Computed values

At the r2SCAN on HSE06 geometries level, W on Ti's site in rutile TiO2 in P42/mnm (charge +1, spin 1/2, about D2h symmetry, nucleus: Ti with 6 O at 1.94 to 2.00 Å, 3.6 Å from the atom with the most spin, mean of 4 alike) (remark: not checked against measurements) shows a ⁴⁷Ti quadrupolar coupling constant of -16.8 MHz. According to r2SCAN on HSE06 geometries, a Ti interstitial defect (Ti_i) in wurtzite GaN (charge +2, spin 1, about C3v symmetry, nucleus: Ti with 6 N at 2.12 to 2.34 Å and 6 Ga at 2.34 to 2.65 Å, part of the defect and with the most spin) (remark: not checked against measurements) has a ⁴⁷Ti quadrupolar coupling constant of 33.6 MHz. According to DD-PBE0 on HSE06 geometries, Ti-site Al (Al_Ti) in tetragonal SrTiO3 in I4/mcm, tetragonal (charge 0, spin 1/2, about C1 symmetry, nucleus: Ti with 6 O at 1.82 to 2.16 Å, 2.16 Å from the atom with the most spin) (remark: this charge is never the stable one; some of the distortion may be the host's own; the sign means little, as η is near 1) has a ⁴⁷Ti quadrupolar coupling constant of 14.1 MHz.